1. lithium aluminum disulfide(11-20) surface in P3m1, 11.3 Å film: DFT-PBE EA 3.75 eV
2. aluminum monoxycarbide(11-20) surface in P-6m2, 3.5 Å film: r²SCAN+rVV10 EA 3.21 eV